1. Mg6B2N (space group P-6m2, No. 187): DFT-r2SCAN resistivity at 300 K of a square wire 8 nm wide in r2SCAN 23.6 μΩ cm
2. CaMg2 (space group Fd-3m, No. 227): DFT-r2SCAN resistivity at 300 K of a square wire 8 nm wide in r2SCAN 27.6 μΩ cm, product of density and phonon-limited resistivity at 300 K 16.1 μΩ cm g/cm³
3. GaHf4Ge3Te4 (space group P-42m, No. 111): DFT-r2SCAN resistivity at 300 K of a square wire 8 nm wide in r2SCAN 21.6 μΩ cm
4. fluorite-type PtAl2 (space group Fm-3m): DFT-r2SCAN resistivity at 300 K of a square wire 8 nm wide in r2SCAN 17.1 μΩ cm
5. Ni2BeZn (space group P4/mmm, No. 123): DFT-r2SCAN resistivity at 300 K of a square wire 8 nm wide in r2SCAN 10.9 μΩ cm
6. cubic TiC: DFT-r2SCAN resistivity at 300 K of a square wire 8 nm wide in r2SCAN 31.8 μΩ cm
7. Zr8B12SeS (space group P-6m2): DFT-r2SCAN resistivity at 300 K of a square wire 8 nm wide in r2SCAN 29.2 μΩ cm
8. LiNi3B2 (space group P6222, No. 180): DFT-r2SCAN resistivity at 300 K of a square wire 8 nm wide in r2SCAN 26.1 μΩ cm